Calculated properties

r²SCAN gives ordered AuIn0.5Al1.5 in R-3m, rhombohedral a crystal density of 8.43 g cm⁻³, a ΔE vs. competing phases of 24 meV atom⁻¹, a cohesive energy of 3.75 eV atom⁻¹ and a density of states at the Fermi energy of 0.27 per eV per atom. r²SCANh predicts that In15Mo8SbO48 in Cmm2, orthorhombic has a crystal density of 6.42 g cm⁻³ and a ΔE vs. competing phases of 44 meV atom⁻¹. r²SCAN predicts that CaPaSb2 in P4/mmm has a crystal density of 6.88 g cm⁻³, a ΔE vs. competing phases of 33 meV atom⁻¹, a cohesive energy of 4.31 eV atom⁻¹ and a density of states at the Fermi energy of 0.18 per eV per atom. r²SCAN+U gives Ba2YFeO5 in P21/c a crystal density of 5.51 g cm⁻³ and a ΔE vs. competing phases of -6 meV atom⁻¹. r²SCAN+U predicts that CuCrO2 in R-3m has a crystal density of 5.62 g cm⁻³ and a ΔE vs. competing phases of -50 meV atom⁻¹. r²SCAN predicts that InZr2SiS2 in P-3m1, trigonal has a crystal density of 4.98 g cm⁻³, a cohesive energy of 5.16 eV atom⁻¹ and a density of states at the Fermi energy of 0.268 per eV per atom. r²SCAN gives W8Fe2Al in P4/nmm, tetragonal a crystal density of 16.18 g cm⁻³, a ΔE vs. competing phases of 59 meV atom⁻¹, a cohesive energy of 6.97 eV atom⁻¹ and a density of states at the Fermi energy of 0.40 per eV per atom. r²SCAN predicts that MgAl2SnN4 in Pmn21, orthorhombic has a crystal density of 4.37 g cm⁻³, a ΔE vs. competing phases of 24 meV atom⁻¹ and a cohesive energy of 4.96 eV atom⁻¹. r²SCAN gives CsTb7Ni4Cu12Si14Sb2 in P4/mmm a crystal density of 7.11 g cm⁻³, a ΔE vs. competing phases of 14 meV atom⁻¹ and a density of states at the Fermi energy of 0.27 per eV per atom. r²SCAN gives Ba2BiV3O11 in P21/c, monoclinic a crystal density of 5.07 g cm⁻³, a ΔE vs. competing phases of 14 meV atom⁻¹ and a cohesive energy of 5.76 eV atom⁻¹. r²SCAN gives CrZrNb10Te16 in Pm a crystal density of 6.84 g cm⁻³, a ΔE vs. competing phases of 37 meV atom⁻¹, a cohesive energy of 4.48 eV atom⁻¹ and a density of states at the Fermi energy of 0.41 per eV per atom. r²SCAN+rVV10 predicts that La3CS2 in I4/mmm, tetragonal has a crystal density of 5.65 g cm⁻³, a ΔE vs. competing phases of 83 meV atom⁻¹, a cohesive energy of 6.10 eV atom⁻¹ and a density of states at the Fermi energy of 0.37 per eV per atom.